Simulation summary

K2H2AlOF5 [Cmcm, orthorhombic], Ga_Al, 1 in 4 / DFT-HSE06 / lattice constant a 9.689 Å / lattice constant b 8.042 Å / lattice constant c 7.578 Å / mean distance from the doped site to its 6 nearest neighbours 1.901 Å / change in volume per atom 1.429 %
Sc4PdZnAl2 [R-3m, rhombohedral], Zn_Sc (q = 0) (next to 4 Al, 3 Pd and 1 Zn), 32-atom cell, from the pure elements / DFT-r2SCAN / formation energy 0.8 eV
Nb2Mo2CN3 [P3m1], V substituting for Nb (site 2 of 2), 25% V / optB88-vdW / density of states within about 0.4 eV of the Fermi level 0.469 states/eV per atom
BaWN3 [C2/m], (110) surface, 14.9 Å film / PET-OMat-S (machine-learned potential) / surface energy 0.5 J/m2
rhombohedral BFO / DD-RSH-CAM / calculated widest gap near the Fermi level 4.022 eV / calculated gap between filled and empty levels 4.022 eV / largest spin moment on one atom 4.287 μB [experimental value: ordered moment 3.8 μB (for Fe, approximate)]
Cs2SrSn2S4 [C2/m] / DFT-r2SCAN / hole mass (harmonic mean over directions) 0.666 m_e
SrCa2YSe4 [P2/m, monoclinic], Y_Ca (q = 0) (site 1 of 2), 32-atom cell / DFT-PBEsol / density of states within about 0.4 eV of the Fermi level 0.271 states/eV per atom
LiVF4 [Cmmm, orthorhombic] / DFT-PBEsol / volume 11 Å³/atom
Sc2IrAl [Fm-3m, cubic], Ta_Sc, 1 in 16 / DFT-PBEsol / substitution energy 1.2 eV
Pt2In3 [P-3m1, trigonal], Mo_In (6-fold site), 1 in 18 / MACE-MPA-0 (machine-learned potential) / substitution energy 2.1 eV
Ni9ZnSi2 [P4/mmm, tetragonal], v_Zn (q = 0), 48-atom cell, from the pure elements / r2SCAN+rVV10 (remark: doubtful: it includes the strain energy of another functional's geometry) / formation energy 2.6 eV
Bi2Sb2S3Te3, Cd substituting for Bi in a sheet, 1 in 4 / r2SCAN+rVV10 / largest spin moment on one atom 0.162 μB
Ti2Mo2N3 [I4/mmm, tetragonal], (100) slab, 6.3 Å film / DFT-HSE06 (remark: doubtful: it includes the strain energy of another functional's geometry) / surface energy 1.9 J/m2
BaBi3 [Pm-3m, cubic] / DFT-r2SCAN / lattice constant a 5.149 Å / density 9.299 g/cm³ / mean distance to the nearest neighbour 3.641 Å / shortest distance between two atoms 3.641 Å
Y3Sc5S8 [R-3m, rhombohedral], Bi_Sc (site 1 of 3), 1 in 10 / DFT-r2SCAN / lattice constant a 7.753 Å / lattice constant c 18.48 Å / change in volume per atom 4.753 %
SnNi2Se2S [C2/m, monoclinic] / DFT-HSE06 (remark: doubtful: it relaxed to a cell whose proportions differ from the given one's by over 8%) / volume 19 Å³/atom